DFT results

Formula & Space group & Method & Remark & Calculated band gap E$_{g}$ [eV] \\
\hline
SrGa$_{2}$(SeO$_{3}$)$_{4}$ & #2 & HSE06 hybrid DFT & - & 5.69 \\
Sc$_{6}$WO$_{12}$ & #148 & HSE06 hybrid DFT & - & 4.79 \\
BaSi$_{7}$P$_{10}$ & #1 & r2SCAN meta-GGA & - & 1.02 \\
PmHCl$_{2}$ & #160 & HSE06 hybrid DFT & 4f levels left out & 5.31 \\